First-principles data

Be-doped Σ3 (111)[1-10] symmetric tilt grain boundary in bcc Mo, solute swapped for a Mo atom 2.9 Å from the plane of the boundary, one per 0.69 nm² of boundary area
functional: DFT-r2SCAN
remark: this method missed its lab check
segregation energy relative to a substitutional site in bulk Mo (negative = favorable segregation): 0.17 eV